Calculated properties

MnAl12 [Im-3], Sn substituting for Al, 1 in 24 | optPBE-vdW | density of states within about 0.4 eV of the Fermi level: 0.312 states/eV per atom
InAgSe$_2$O$_8$ [C2/m], nitrogen at the oxygen position (site 2 of 3), 1/32 substitution | r2SCAN+D3(BJ) (remark: doubtful: it includes the strain energy of another functional's geometry) | substitution energy: 4.45 eV
Cu$_5$Pt$_3$ [Cmmm], cadmium at the copper position (site 1 of 3), 1/20 substitution | PET-MAD-S 1.6 (machine-learned potential) | substitution energy: -0.05 eV
ScSeCl, neutral Sc vacancy in a sheet, 36-atom cell | r2SCAN (remark: doubtful) | ionization potential: 6.91 eV